Computed values

MS-B86bl run on Ti₃Fe₂Ga (space group P4/mmm) finished: E_form = -0.41 eV atom⁻¹
LDA run on In₃GaP₃As (space group R3m) finished: E_form = -0.23 eV atom⁻¹
BLYP run on CuAuSn (space group F4̄3m) (remark: doubtful: it includes the strain energy of another functional's geometry) finished: E_form = 0.12 eV atom⁻¹
PET-OMat-S (machine-learned potential) run on Nb4Co (space group I4/m) finished: E_form = 0.04 eV atom⁻¹
LDA run on Pt2CuAl (space group P4mm) (remark: doubtful: it includes the strain energy of another functional's geometry) finished: E_form = -0.46 eV atom⁻¹
MS2 run on NaSrCO₃F (space group P6̄m2) finished: E_form = -2.31 eV atom⁻¹
LDA run on α-W₂C (space group P3̄m1) (remark: doubtful: it includes the strain energy of another functional's geometry) finished: E_form = -0.01 eV atom⁻¹ [experiment: formation enthalpy -26.4 kJ/mol (298 K)]
rMS-RPBEl run on LaCoNiAs₂ (space group I4̄m2) (remark: doubtful: it relaxed to a cell whose proportions differ from the given one's by over 8%) finished: E_form = -0.82 eV atom⁻¹
GGA-PBEsol run on Au2AgZn4 (space group R-3m) finished: E_form = -0.16 eV atom⁻¹
LDA run on Zr3CuZn2 (space group P4mm) (remark: doubtful: it relaxed to a cell whose proportions differ from the given one's by over 8%) finished: E_form = -0.17 eV atom⁻¹
LDA run on Rb₂AuBr₃Cl (space group Amm2) finished: E_form = -1.34 eV atom⁻¹
GGA-PBEsol run on BaCaNi₂Si₂ (space group P4mm) finished: E_form = -0.55 eV atom⁻¹
rev-vdW-DF2 run on Hf₂TiInC (space group P4/mmm) (remark: doubtful: it includes the strain energy of another functional's geometry) finished: E_form = -0.56 eV atom⁻¹
GAM run on InGaSbAs (space group P4/nmm) finished: E_form = 0.19 eV atom⁻¹
HSE run on SrPb₂SnTe₄ (space group P2/m) finished: E_form = -0.77 eV atom⁻¹
r²SCAN run on Ni₂GeSi (space group Pmc2₁) finished: E_form = -0.35 eV atom⁻¹
GGA-PBEsol run on Na2Cu2HfTe4 (space group C2/m) finished: E_form = -0.60 eV atom⁻¹
r²SCAN run on CsNbO₃ (space group P4mm) finished: E_form = -2.68 eV atom⁻¹
rVV10 run on Hf2SnS3Se3 (space group R3) finished: E_form = -1.08 eV atom⁻¹
r²SCAN run on CrRh₄ (space group I4/mmm) finished: E_form = 0.01 eV atom⁻¹
OFR2 run on InGaSb₂ (space group P4/nmm) (remark: doubtful: it includes the strain energy of another functional's geometry) finished: E_form = 0.02 eV atom⁻¹
r2SCAN+D4 run on ZnAsSe₂S (space group P1̄) finished: E_form = -0.30 eV atom⁻¹
LAK run on PbHg3S2Te2 (space group Amm2) (remark: doubtful: it includes the strain energy of another functional's geometry) finished: E_form = -0.11 eV atom⁻¹
r²SCAN run on Hg2BC2 (space group I4/mmm) finished: E_form = 1.21 eV atom⁻¹